First-principles data

| formula | symmetry | system | theory | remark | result |
|---|---|---|---|---|---|
| MgBiS₂Br (100) | C2/m, no. 12 | 18.9 Å film | DFT (PBEsol) | - | ionization energy 5.23 eV |
| Ag₄Al₅ intermetallic | P1̄, no. 2 | - | PET-MAD-S 1.6 (machine-learned potential) | - | volume 16.4 Å³ per atom |
| LuAlH₄F₂ | I4/mmm, no. 139 | - | PBEsol+D3(BJ) | - | E_f -1.40 eV per atom |
| Ti₂NbSn intermetallic | Fm3̄m, no. 225 | - | DFT (PBEsol) | - | DOS within ~0.4 eV of E_F 0.766 states/eV per atom |
| Sn5SiN8 | R-3m | - | hybrid DFT (HSE06) | - | volume 12.2 Å³ per atom |
| AuCuF₆ (gold copper fluoride) | P2₁/c, no. 14 | (010) face, 11.0 Å film | DFT (r2SCAN) | - | surface energy σ 0.50 J/m^2 |
| K₃Ag₂F₇ (potassium silver fluoride) | Ccce, no. 68 | Zn dopant on an Ag site, 1 in 4 | vdW-DF2 | - | DOS within ~0.4 eV of E_F 0.241 states/eV per atom |
| Zr₃C₂N | - | thin (101̄0)-oriented layer, about 8 Å thick ({211} on the underlying cubic axes) | WC | - | DOS within ~0.2 eV of E_F 0.598 states/eV per atom |
| TiHf2NbTe8 | P1 | - | rev-vdW-DF2 | - | DOS within ~0.4 eV of E_F 0.507 states/eV per atom |
| Ru₂ZnAl₃ intermetallic | P4/mmm, no. 123 | (101) face, 8.7 Å film | hybrid DFT (HSE06) | - | DOS within ~0.2 eV of E_F 0.289 states/eV per atom |
| ZrNbW₂N₄ (zirconium niobium tungsten nitride) | P6̄m2, no. 187 | - | r2SCAN+SOC | - | DOS within ~0.4 eV of E_F 0.261 states/eV per atom |
| La5RuSn2 | Pbam | (010) surface, 12.5 Å film | HSE12s | - | computed band gap E_g 0.00 eV |
| Ti₂Ni₂Al intermetallic | P4/mbm, no. 127 | (100) face, 6.7 Å film | MS-B86bl | - | DOS within ~0.2 eV of E_F 1.003 states/eV per atom |
| NaICl₂ (101̄0) | P6₃/mmc, no. 194 | 11.4 Å film | LAK | - | CBM depth below vacuum 4.41 eV |
| RuCo₂Ag intermetallic | P3m1, no. 156 | (112̄0) face, 5.3 Å film | DFT (LDA) | - | computed band gap E_g 0.00 eV |
| Hf₃GaN (hafnium gallium nitride) | Cmcm, no. 63 | neutral vacant N site, 30-atom cell | DFT (r2SCAN) | - | DOS within ~0.4 eV of E_F 0.531 states/eV per atom |
| CuSbS (010) | Pnma, no. 62 | 5.9 Å film | DFT (PBEsol) | - | ionization energy 4.86 eV |
| Lu2PbCl2 | R-3m | sheet, 1 layer | TM | - | computed band gap E_g 0.00 eV |
| BaUSi₂O₈ | Cmcm, no. 63 | - | DD-r2SCANH | - | computed widest band gap in the vicinity of the Fermi level 6.516 eV; computed energy of the lowest unoccupied state relative to the highest occupied state 6.516 eV |
| MgZn7S5Se3 | Cm | As substituting for S (site 3 of 5), 1 in 10 | DFT (PBEsol) | doubtful | cell spin magnetic moment 0.333 Bohr magnetons; largest single-site spin moment (m_max) 0.092 Bohr magnetons |
| ordered MgSe₀.₅Te₀.₅ | P4/mmm, no. 123 | - | hybrid DFT (HSE06) | - | unit-cell edge length a 4.048 Å; lattice constant c 5.704 Å; crystal density 4.534 g/cm^3; mean distance to the closest neighbouring atom 2.852 Å; smallest interatomic separation 2.852 Å |
| LaCu₂GaSn intermetallic | P4/nmm, no. 129 | (100) face, 6.6 Å film | HISS | doubtful: the cells may differ in a second way, such as a distortion that only some of them made, so their differences needn't come from the stated change | work function φ 3.88 eV |
| CsKSc₂Te₄ (cesium potassium scandium telluride) | C2/m, no. 12 | - | BLYP | doubtful: it includes the strain energy of another functional's geometry | excess enthalpy over a mechanical mixture of P63/mmc CsScTe₂ and P63/mmc KScTe₂ 9.309 meV atom⁻¹ |
| PdGeBi | C2/m, no. 12 | - | MACE-MPA-0 (machine-learned potential) | without LO-TO splitting | maximum zone-center phonon frequency (no LO-TO splitting) 194 1/cm |